Computed values

According to Hartree-Fock, a Mg-for-Ta substitution (Mg_Ta) in trirutile Ta₂VO₆ (1 in 8) (remark: not the ground state) has a total spin moment per cell of 9 Bohr magnetons and a highest spin moment of any atom of 2.401 Bohr magnetons.
At the r²SCAN level, a neutral P-on-Al antisite (P_Al) (site 1 of 2) in trigonal In₄Al₂P₃As₃ in P3m1 (48-atom cell) (remark: doubtful) shows a total spin moment per cell of 0.222 Bohr magnetons and a highest spin moment of any atom of 0.035 Bohr magnetons.
According to PBEsol, a Rh-for-Mg substitution (Rh_Mg) in cubic magnesium germanide (6.25% Rh) (remark: doubtful) has a total spin moment per cell of 0.162 Bohr magnetons and a highest spin moment of any atom of 0.054 Bohr magnetons.
According to PBEsol, As substituting for Te in Ag2ZnSnS3Te in P1 (1 in 4) (remark: doubtful: the moment doesn't fit the electron count, so bands are partly filled on this k-mesh) has a total spin moment per cell of 0.656 Bohr magnetons and a highest spin moment of any atom of 0.138 Bohr magnetons.
According to r²SCAN, a neutral Fe-on-Rh antisite (Fe_Rh) in rhombohedral Ca₃RhFeO₆ in R3̄c (44-atom cell) has a total spin moment per cell of 25 Bohr magnetons and a highest spin moment of any atom of 3.972 Bohr magnetons.
According to AM05, an I-for-S substitution (I_S) in a sheet of GaSF (1 in 12) (remark: doubtful) has a total spin moment per cell of 0.451 Bohr magnetons and a highest spin moment of any atom of 0.032 Bohr magnetons.
According to r²SCAN+D3(BJ), a Bi-for-Ti substitution (Bi_Ti) in rhombohedral TiSe₂O₆ in R3 (1 in 4) has a total spin moment per cell of 1 Bohr magnetons and a highest spin moment of any atom of 0.116 Bohr magnetons.
According to B1WC, an Y-for-Zr substitution (Y_Zr) in monoclinic Rb₂ZrCl₄Br₂ in C2/m (1 in 4) (remark: doubtful) has a total spin moment per cell of 1 Bohr magnetons.